Q: What does transition-state theory on rev-vdW-DF2//r2SCAN+rVV10 give for tricarbonyl(trimethylenemethane)ruthenium adsorbed on a full inhibitor layer of acetylacetone (enol) (bound by Hacac + OH* → C5H7O2* + H2O; 3.1 per nm²), less one molecule per cell, on amorphous Ta2O5 with 4.7 OH per nm² (1.27 nm² cell, gas at 10 Pa) (remark: not checked against measurements; one patch of a glass that a learned potential made; the slab has a lower form; with estimated vibrations)?
A: The log10 θ_eq of the intact molecule at 250 °C, neglecting reactions is -7.0.

Task: estimate the transition-state theory on rev-vdW-DF2//r2SCAN+rVV10 result for tricarbonyl(1,3-cyclohexadiene)ruthenium adsorbed on a full inhibitor layer of butanal (bound by butanal → C4H7O* + ½ H2; 5.6 per nm²) on bare TiN(100) surface (cell footprint 1.78 nm², gas pressure set to 10 Pa) (remark: not checked against measurements; its electronic state is in doubt; with estimated vibrations).
Answer: log10 θ_eq of the intact molecule at 250 °C, neglecting reactions -9.7

Task: estimate the transition-state theory on optB88-vdW//r2SCAN+rVV10 result for MoCl5 adsorbed on a full inhibitor layer of trimethylamine (bound by NMe3 → C3H8N* + ½ H2; 3.4 per nm²), less one molecule per cell, on pristine W(110) (cell footprint 1.48 nm², gas pressure set to 10 Pa) (remark: not checked against measurements; with estimated vibrations).
Answer: log10 θ_eq of the intact molecule at 400 °C, neglecting reactions 0.0

Q: What does transition-state theory on r2SCAN+rVV10 give for HfCl4 adsorbed on a full inhibitor layer of 3-hexyne (bound by hexyne + H* → C6H11*; 2.7 per nm²) on a-TiO2 with a surface OH coverage of 4.1 per nm² (cell footprint 1.46 nm², gas pressure set to 10 Pa) (remark: not checked against measurements; one patch of a glass that a learned potential made; with estimated vibrations)?
A: The log10 θ_eq of the intact molecule at 250 °C, neglecting reactions is 0.0.